Simulation summary

cleavage of SiH3CH3* into SiH2CH3* and H* on NiSi(111) with Ni/Si termination and 1.9 preadsorbed Cp per nm², 1.54 nm² of surface per periodic cell by rev-vdW-DF2 -> Si-H bond length in the transition state (breaking bond) 1.67 angstrom, ν_imag of the transition state (magnitude, slab frozen) 162 cm-1, Bader charge on the adsorbate in the transition state (net) -0.15 e, ZPE correction to the forward barrier -0.09 eV
decomposition of adsorbed SiH2I2 to adsorbed SiHI2 and adsorbed H on silicon-terminated tetragonal WSi2(112) with 14.5 extra silicon atoms preadsorbed per square nanometer, 1.24 nm² of surface per periodic cell by rev-vdW-DF2 (remark: the surface itself rearranges; the layer rearranges into a lower form than its reference; the search may have missed a lower arrangement of the layer) -> Si-H bond length in the transition state (breaking bond) 1.58 angstrom, ν_imag of the transition state (magnitude, slab frozen) 107 cm-1, Bader charge on the adsorbate in the transition state (net) -0.23 e, ZPE correction to the forward barrier -0.05 eV